First-principles data

## francium cesium silver fluoride Fr2CsAgF6 in Fm-3m
PBEsol+SOC results
calculated band gap: 0.0 eV

## Hf-Pt-Pd-Zn compound HfPtPdZn in I-4m2
GGA-PBEsol results
volume per atom: 16 Å³/atom

## ordered Mg0.5Zn0.5Se in P3m1, -3% uniaxial strain along [0001], other dimensions held
B1WC results
calculated band gap: 2.6 eV

## InBa2O3Br in P4/nmm, +2% biaxial strain in the (001) plane
GGA-PBEsol results
elastic strain energy: 6.802 meV/atom
average of the two in-plane principal stresses (tension taken as positive): 2.716 GPa